Simulation summary

r2SCAN meta-GGA run on SrGa4O7 (Pmn21) finished: refractive indices for light polarised (along a) = 1.778, refractive indices for light polarised (along b) = 1.773, refractive indices for light polarised (along c) = 1.782
r2SCAN meta-GGA run on C2H6KN4O4P (Fdd2) finished: refractive indices for light polarised (along a) = 1.591, refractive indices for light polarised (along b) = 1.665, refractive indices for light polarised (along c) = 1.536
r2SCAN and r2SCAN+rVV10 run on LiBrO4·3H2O (P63mc) finished: refractive indices for light polarised (across c) = 1.585, refractive indices for light polarised (along c) = 1.532
r2SCAN meta-GGA run on K3VO(CO3)(O2)2 (Cm) finished: refractive indices for light polarised (at θ = 47° from z and φ = 180° from x) = 1.584, refractive indices for light polarised (along b) = 1.594, refractive indices for light polarised (at θ = 43° from z and φ = 0° from x) = 1.612
r2SCAN and r2SCAN+rVV10 run on Ba2MgAsP (Cmc21) finished: refractive indices for light polarised (along a) = 2.806, refractive indices for light polarised (along b) = 2.729, refractive indices for light polarised (along c) = 2.829
r2SCAN meta-GGA run on ZnIn2Te2S2 (P1) finished: refractive indices for light polarised (at θ = 84° from z and φ = −9° from x) = 2.612, refractive indices for light polarised (at θ = 50° from z and φ = −105° from x) = 2.682, refractive indices for light polarised (at θ = 41° from z and φ = 88° from x) = 2.798
r2SCAN and r2SCAN+rVV10 run on WMo2S6 (P-6m2) finished: refractive indices for light polarised (across c) = 3.709, refractive indices for light polarised (along c) = 2.225
r2SCAN meta-GGA run on Be2SnGeAs4 (I-4) finished: refractive indices for light polarised (across c) = 3.394, refractive indices for light polarised (along c) = 3.329
r2SCAN meta-GGA run on potassium beryllium phosphate (KBePO4) (Pna21) finished: refractive indices for light polarised (along a) = 1.549, refractive indices for light polarised (along b) = 1.547, refractive indices for light polarised (along c) = 1.553
r2SCAN meta-GGA run on Ca4Al6WO16 (I-4) finished: refractive indices for light polarised (across c) = 1.621, refractive indices for light polarised (along c) = 1.623
r2SCAN meta-GGA run on barium aluminum borate difluoride (BaAl(BO3)F2) (P-62c) finished: refractive indices for light polarised (across c) = 1.647, refractive indices for light polarised (along c) = 1.608
r2SCAN and r2SCAN+rVV10 run on MgZn2Te3 (Cc) finished: refractive indices for light polarised (along b) = 2.588, refractive indices for light polarised (at θ = 69° from z and φ = 0° from x) = 2.590, refractive indices for light polarised (at θ = 21° from z and φ = 180° from x) = 2.599